DFT results

1. atomic Cl adsorbed on Mo/Si-terminated tetragonal MoSi2(110): RPBE//rev-vdW-DF2 (remark: the same calculation in rev-vdW-DF2 missed its lab check on binding energies) ΔG of adsorption at 200 °C and a pressure of 10 Pa, harmonic adsorbate model -2.29 eV, ΔG of adsorption at 300 °C and a pressure of 10 Pa, harmonic adsorbate model -2.09 eV, ΔG of adsorption at 400 °C and a pressure of 10 Pa, harmonic adsorbate model -1.89 eV
2. low quartz (silica), point defect Mg_Si, M_tot = 0 μ_B at q = 0, M_tot = 1 μ_B at q = -1: HISS + one-dimensional multiphonon theory with HSE06 coupling (remark: it has rearranged away from the named sites; a lower electronic state was found; one vibration describes it poorly; near or past the s-wave limit, so it only shows fast capture; such values missed their lab check badly, and real capture can be far faster) hole capture cross-section σp at 300 K via direct multiphonon emission, defect charge q = -1 before capture 2e-16 cm²
3. gas-phase dissociation CH2NHMe → CH2=NH + CH3, parent molecule: methylaminomethyl radical: PBE0-D3(BJ)//ωB97X-D3(BJ) (remark: not checked against measurements) bond dissociation energy D_0 1.05 eV
4. surface reaction CH2C_ads → CH2_ads + C_ads over Ru(0001): RPBE//rev-vdW-DF2 intrinsic activation energy of the surface step, from the adsorbed reactant 1.56 eV